Computed values

PbCl$_3$ (Pmmn) | r²SCAN+rVV10 | L*: 67 | CIE a*: -1 | yellowness (b*): 7 | colour coordinate C* (CIELAB): 7
MgZnGa4 (Pmmm) | r²SCAN | L*: 95 | CIE a*: 0.00 | yellowness (b*): -1 | colour coordinate C* (CIELAB): 1
CaPtGa2Al (Imm2) | r²SCAN | L*: 85 | CIE a*: -3 | yellowness (b*): 13 | colour coordinate C* (CIELAB): 13
Ca2YSnN (P4/mmm) | r²SCAN | L*: 67 | CIE a*: 0.00 | yellowness (b*): -1 | colour coordinate C* (CIELAB): 1
InIrRhMg (F-43m) | r²SCAN | L*: 78 | CIE a*: 2 | yellowness (b*): 4 | colour coordinate C* (CIELAB): 4
Ni$_8$Zr$_3$Sc (R3m) | r²SCAN | L*: 83 | CIE a*: 3 | yellowness (b*): 9 | colour coordinate C* (CIELAB): 9
AlNi$_4$La$_2$Si$_3$ (P-4m2) | r²SCAN | L*: 74 | CIE a*: 0.00 | yellowness (b*): 4 | colour coordinate C* (CIELAB): 4
AlCo$_5$Mg$_2$B$_2$ (P4/mbm) | r²SCAN | L*: 74 | CIE a*: 2 | yellowness (b*): 2 | colour coordinate C* (CIELAB): 3